Formula & Symmetry & System & experiment & Functional & Remark & Result \\
\hline
tetragonal CeAgSb2 & P4/nmm & (100) surface plane, 4.4 Å slab & - & GGA-PBEsol & doubtful & spin polarisation near the Fermi level 81.41 % \\
rhombohedral ordered InP0.5Sb0.5 & R3m & - & - & GGA-PBEsol & - & density of states within about 0.2 eV of the Fermi level 0.060 states/eV per atom \\
TlSe-type thallium indium ditelluride & - & (100) surface plane, 12.6 Å slab & - & HSE06@PBE & - & electron affinity 4.36 eV \\
zinc blende Sn0.5Ge0.5 & - & (110) surface plane, 6.5 Å thick hydrogen-passivated film & - & GGA-PBEsol & - & electron affinity 3.67 eV \\
pentlandite FeCo8S8 & - & - & - & PET-OMat-S (machine-learned potential) & - & volume 13.9 Å³/atom \\
α-LiBi & - & - & - & RPBE & - & density of states within about 0.4 eV of the Fermi level 0.327 states/eV per atom \\
zinc blende gallium nitride & F-43m & (110) surface plane, 6.4 Å slab & bulk GaN (zincblende, F-43m): band gap = 3.27 eV (direct) & GGA-PBEsol & - & calculated band gap 1.56 eV \\
chalcopyrite BeSnAs2 & - & (110) surface plane, 11.9 Å slab & - & r²SCAN & - & surface energy 0.84 J/m2 \\
ordered GaSe0.5S0.5 & - & neutral vacant Ga site (next to 1 Ga and 3 Se) in a sheet, 36-atom host supercell & - & GGA-PBE & doubtful & ionization potential 5.88 eV \\
CdI2-type nickel dioxide & - & neutral vacant O site, 27-atom host supercell & - & PBE+D3(BJ) & - & mean outward shift of the defect site's first shell of neighbours -0.010 Å; largest shift of a host atom 0.041 Å \\
monoclinic ZnSiO3 (zinc metasilicate) & C2/m & (100) surface plane, 5.9 Å slab & - & GGA-PBE & - & surface energy -0.44 J/m2 \\
PbSO3 & P21/m & (010) surface, 5.3 Å film & - & HSE06@PBE & - & calculated smallest direct gap 4.522 eV \\